HgPbSe2 in P4/mmm
functional: vdW-DF2
mean density of states in a window of roughly ±0.2 eV centred on E_F: 0.322 states/eV per atom
mean Fermi speed: 4.304 10⁵ m/s
G_Hill: 16.92 GPa
E_Hill: 44.31 GPa
elastic stiffness constant C11: 62.16 GPa
elastic stiffness constant C12: 33.69 GPa